Calculated properties

When CsInH4 (space group F-43m) is calculated with HSE06, the ΔHf is -0.08 eV/atom.